DFT results

Formula	Symmetry	System	Theory	Remark	Result	experimental value
YAuSi	P6_3/mmc	-	r2SCAN+D3(BJ)-ATM+SOC	-	electronic DOS in a window of about ±0.4 eV centered on the Fermi energy 0.391 states/eV per atom	-
Hf3Cu6Ga5	C2/m	neutral v_Cu center (6-fold site), 28-atom simulation cell	r²SCAN	-	average outward displacement of the defect's nearest neighbors -0.012 Å; largest atomic shift in the host crystal 0.450 Å	-
Hf2Zr5C3N4	Cm	neutral v_N center (site 4 of 4), 42-atom supercell, referenced to the pure elements	PET-OMat-S (machine-learned potential)	-	E_f 3.16 eV	-
Nb2TiC3	C2/m	(010) face, t_film = 9.3 Å	SevenNet-l3i5 (machine-learned potential)	-	E_surf 2.64 J/m2	-
Ge3Si11C2	P1	neutral v_Si center (site 6 of 11), 32-atom supercell, referenced to the pure elements	r²SCAN	-	E_f 1.80 eV	-
YScTe	P4/nmm	(100) face, t_film = 12.6 Å	GGA-PBEsol	-	E_surf 1.01 J/m2	-
CsVS2O8	P-3	neutral H_i center, 36-atom simulation cell	r2SCAN+D3(BJ)	-	calculated largest energy gap near the Fermi level 2.112 eV; calculated E_gap (HOMO-LUMO) 0.021 eV	-
orthorhombic SrNbO3	-	(100) face, t_film = 5.7 Å	HSE	-	E_vac − EF 2.36 eV	-
MnNiF6	R-3	-	MACE-MPA-0 (machine-learned potential)	without LO-TO splitting	highest phonon wavenumber at q = 0 (without LO–TO splitting) 585 cm-1	-
AuAgCuIn	P3m1	-	SevenNet-0 (machine-learned potential)	-	lowest optical-branch frequency at the BZ center (negative for an imaginary mode) 40.61 cm-1	-
Pd3S8	R-3	N substituting for S (4-fold site), 1 in 24	r²SCAN	-	electronic DOS in a window of about ±0.4 eV centered on the Fermi energy 0.405 states/eV per atom	-
L12 TiIr3	-	(111) face, t_film = 6.6 Å	r²SCAN	-	electronic DOS in a window of about ±0.2 eV centered on the Fermi energy 1.067 states/eV per atom	-
GaAl2As3	Pmn21	(100) surface, 4.0 Å film	HSE	-	electron affinity 3.47 eV	-
BaMnO3	R3m	-	B1WC	-	calculated largest energy gap near the Fermi level 3.385 eV; calculated E_gap (HOMO-LUMO) 3.385 eV; largest on-site spin moment 2.792 μ_B	BaMnO3 (hexagonal, P63/mmc): ordered moment = 3 μB (for Mn, 1.8 K)
MgMnIn4Se5S3	P1	-	PET-OMat-S (machine-learned potential)	-	incompressibility 53 GPa	-
BaSrSnO4	Cmcm	-	r2SCAN-L	doubtful	directionally averaged hole effective mass (harmonic mean) 1.513 mₑ	-
Li2BaAs2	I4/mmm	-	MS2	doubtful: it includes the strain energy of another functional's geometry	formation energy from the elements -0.96 eV/atom	-
YZnRhGe2	I-4m2	(100) face, t_film = 4.0 Å	HSE12s	-	calculated energy gap 0.00 eV	-
Cr3Fe	R-3m	(0001) face, t_film = 4.8 Å	r²SCAN	doubtful	E_surf 2.96 J/m2	-
ZrTeS4	C2/m	-	r2SCAN+D3(BJ)	-	cell volume per atom 23.7 Å³/atom	-
Y4Co4Ga	C2/m	-	HSE	-	calculated energy gap 0.00 eV	-
VSi2	P3212	Zn substituting for Si, 1 in 18	GGA-PBEsol	-	electronic DOS in a window of about ±0.4 eV centered on the Fermi energy 0.461 states/eV per atom	-
TiNb4Mo5	P4/mmm	(110) face, t_film = 6.8 Å	PET-OMAD-S (machine-learned potential)	-	E_surf 2.63 J/m2	-
Mg3Ir2CuIn3	P-62m	(10-10) face, t_film = 19.8 Å	HSEsol	doubtful	electronic DOS in a window of about ±0.2 eV centered on the Fermi energy 0.350 states/eV per atom	-
Co2Pt3NiCuAu	P-1	-	GGA-PBEsol	-	mean interatomic distance between gold and its 12 nearest neighbouring atoms 2.732 Å	-
YIn6	P4/nbm	-	GGA-PBEsol	-	cell volume per atom 25.6 Å³/atom	-
CsCuF3	P4/mbm	-	SevenNet-0 (machine-learned potential)	-	Hill-averaged shear modulus GH 11.82 GPa; E_VRH 30.38 GPa; single-crystal elastic constant C11 34.61 GPa; single-crystal elastic constant C12 4.76 GPa; single-crystal elastic constant C13 17.38 GPa; single-crystal elastic constant C33 99.62 GPa	-
In4AlP2As3	Cm	-	PET-OMAD-S (machine-learned potential)	-	Hill-averaged shear modulus GH 28.87 GPa; E_VRH 74.74 GPa; polycrystalline Poisson's ratio ν (Hill average) 0.294; empirical Vickers hardness estimate 4.359 GPa; longitudinal sound velocity vl (polycrystalline) 4.473 km s⁻¹; aggregate shear-wave velocity VS 2.414 km s⁻¹	-
tetragonal GeP	I4mm	-	mBEEF	-	electronic DOS in a window of about ±0.4 eV centered on the Fermi energy 0.237 states/eV per atom	-
FeRh2Co	I-4m2	-	PBEsol+DMFT	-	maximum dynamically screened moment of a d shell in the paramagnetic state 2.077 μ_B; largest unscreened (instantaneous) d-shell local moment 2.548 μ_B	-
LaPd5P	P4/mmm	-	HSE	-	electronic DOS in a window of about ±0.4 eV centered on the Fermi energy 0.310 states/eV per atom	-
Hf2TiMoN2	Amm2	P_N center (next to 4 Hf, 1 Mo and 1 Ti), substituted fraction x = 1/8	r²SCAN	-	cell length a 3.208 Å; lattice parameter b 7.642 Å; unit-cell edge length c 7.028 Å; average of the 6 shortest interatomic distances from the doping site 2.368 Å; change in average atomic volume 4.655 %	-